Computed values

We ran AFQMC on cohesion (with the RPA's size correction) on Be2O(CN2) (P-4m2) and found that its AFQMC atomization energy per atom is 5.80 eV per atom and its fraction of the cohesive energy due to electron correlation is 32 %.